Computed values

At the GAM level, Ge6H16O4P2 (P-1) shows a reciprocal of the direction-averaged inverse hole effective mass of 1.559 mₑ.